DFT results

Task: estimate the HSE06//r²SCAN+rVV10 result for the removal of one surface atom as AlF3(g) on rearranged form of fluorinated α-Al2O3(1-102), with terminal F and bridging F, after adsorbing 6.6 HF per nm² (1.22 nm² cell) (remark: not checked against measurements; a rebuilt layer, which a real surface needn't reach; an upper bound).
Answer: removal energy (at the easiest site found, with any ligands taken from the surface) 2.53 eV

Task: estimate the RPBE//r²SCAN+rVV10 result for the removal of one surface atom as Nb(g) on initially clean Nb(110) after adsorption of 6.5 H atoms per nm² (0.92 nm² cell) (remark: not checked against measurements; an upper bound).
Answer: removal energy (at the easiest site found, with any ligands taken from the surface) 7.66 eV

Task: estimate the r²SCAN+rVV10 result for the removal of one surface atom as IrF4(g) on initially clean Ir(100) after adsorption of 13.6 F atoms per nm² (1.18 nm² cell) (remark: not checked against measurements; an upper bound).
Answer: removal energy (at the easiest site found, with any ligands taken from the surface) 3.51 eV

Q: What does r²SCAN+rVV10 give for the removal of one surface atom as GeCl(g) on Ge(100)-(2×1) + 1 Cl per dimer atom + 3.1 O/nm² (1.28 nm² cell) (remark: not checked against measurements; a rebuilt layer, which a real surface needn't reach; an upper bound)?
A: The removal energy (at the easiest site found, with any ligands taken from the surface) is 4.27 eV.

Task: estimate the rev-vdW-DF2//r²SCAN+rVV10 result for the removal of one surface atom as PdCl2(g) on initially clean Pd(111) after adsorption of 7.6 Cl atoms per nm² (0.79 nm² cell) (remark: not checked against measurements; an upper bound; its electronic state is in doubt; r2SCAN+rVV10's magnetism here may be an artefact).
Answer: removal energy (at the easiest site found, with any ligands taken from the surface) 3.36 eV

Q: What does HSE06//r²SCAN+rVV10 give for the removal of one surface atom as TiF4(g) on tetragonal SrTiO<sub>3</sub>(001) (TiO<sub>2</sub> termination), clean at the outset, carrying 7.4 adsorbed HF per nm² (1.21 nm² cell) (remark: not checked against measurements; a rebuilt layer, which a real surface needn't reach; an upper bound)?
A: The removal energy (at the easiest site found, with any ligands taken from the surface) is 4.71 eV.

Task: estimate the rev-vdW-DF2//r²SCAN+rVV10 result for the removal of one surface atom as H2O(g) on initially clean m-ZrO<sub>2</sub>(001) with 11.2 HBr/nm² adsorbed (rearranged structure) (1.07 nm² cell) (remark: not checked against measurements; a rebuilt layer, which a real surface needn't reach; an upper bound).
Answer: removal energy (at the easiest site found, with any ligands taken from the surface) 1.37 eV

Q: What does RPBE//r²SCAN+rVV10 give for the removal of one surface atom as In(g) on O/InP(110) with 16.3 O atoms nm⁻² adsorbed on the originally clean surface (1.47 nm² cell) (remark: not checked against measurements; a rebuilt layer, which a real surface needn't reach; an upper bound)?
A: The removal energy (at the easiest site found, with any ligands taken from the surface) is 5.89 eV.

Q: What does rev-vdW-DF2//r²SCAN+rVV10 give for the removal of one surface atom as H2O(g) on α-quartz SiO2(10-10) with 7.6 vicinal silanols per nm², after adsorbing 4.6 HF per nm² (1.31 nm² cell) (remark: not checked against measurements; an upper bound)?
A: The removal energy (at the easiest site found, with any ligands taken from the surface) is 0.51 eV.

Q: What does RPBE//r²SCAN+rVV10 give for the removal of one surface atom as Mo(g) on initially clean Mo(211) after adsorption of 4.1 S atoms per nm² (0.97 nm² cell) (remark: not checked against measurements; an upper bound; r2SCAN+rVV10's magnetism here may be an artefact)?
A: The removal energy (at the easiest site found, with any ligands taken from the surface) is 6.23 eV.

Task: estimate the r²SCAN+rVV10 result for the removal of one surface atom as SiCl2(g) on Si(111) slab with Cl surface coverage of 1.3 atoms per square nanometre, built from the bare (2×2) surface with adatoms and rest atoms (1.53 nm² cell) (remark: not checked against measurements; an upper bound).
Answer: removal energy (at the easiest site found, with any ligands taken from the surface) 4.22 eV

Task: estimate the rev-vdW-DF2//r²SCAN+rVV10 result for the removal of one surface atom as ZrO2(g) on O/ZrN(100) with 7.2 O atoms nm⁻² adsorbed on the originally clean surface (0.84 nm² cell) (remark: not checked against measurements; a rebuilt layer, which a real surface needn't reach; an upper bound; the slab may be too thin).
Answer: removal energy (at the easiest site found, with any ligands taken from the surface) 8.66 eV